With DFT (r2SCAN), we obtain for Cd$_{4}$MnFe$_{4}$Al$_{6}$S$_{20}$ (space group C2, no. 5) a volume of 22.5 A^3/atom. With DFT (r2SCAN), we obtain for PdRuO$_{2}$ (space group C2/m, no. 12) (nonmagnetic calculation) a volume of 11.5 A^3/atom. Calculations on FeIn$_{4}$Si$_{5}$ (space group P3m1, no. 156) with DFT (r2SCAN) yield a volume of 20.8 A^3/atom. Calculations on LaYMgO$_{4}$ (space group Cmcm, no. 63) with DFT (r2SCAN) yield a volume of 12.9 A^3/atom. With r2SCAN+rVV10, we obtain for CoMnSe$_{3}$ (space group Pmn2$_{1}$, no. 31) a volume of 18.1 A^3/atom. With r2SCAN+rVV10, we obtain for PbSn3S4 (space group R3) (no spin) a volume of 26.1 A^3/atom. Calculations on Au3IrOF4 (space group P21) with DFT (r2SCAN) yield a volume of 15.8 A^3/atom. With r2SCAN+U+rVV10, we obtain for FePdSbO$_{5}$ (space group P$\bar{1}$, no. 2) a volume of 11.3 A^3/atom. Calculations on GdRuO$_{3}$ perovskite with hybrid DFT (HSE06) yield a volume of 11.7 A^3/atom. Calculations on LaNbS$_{4}$ (space group P2$_{1}$/c, no. 14) with r2SCAN+rVV10 yield a volume of 23.8 A^3/atom. With DFT (r2SCAN), we obtain for vanadium(II) phosphate (space group C2/m, no. 12) a volume of 10.1 A^3/atom. Calculations on CuMgO2 (space group I41/amd) with DFT (r2SCAN) yield a volume of 9.7 A^3/atom. Calculations on FeSbO3 (space group Pnma) with r2SCAN+U yield a volume of 11.8 A^3/atom. Calculations on LuYMgSnO$_{6}$ (space group R3, no. 146) with DFT (r2SCAN) yield a volume of 12.4 A^3/atom. With r2SCAN+U, we obtain for BaYNiO$_{4}$ (space group C2/m, no. 12) a volume of 13.4 A^3/atom. With DFT (r2SCAN), we obtain for Hf$_{2}$NbFe (space group P$\bar{3}$m1, no. 164) a volume of 18.2 A^3/atom.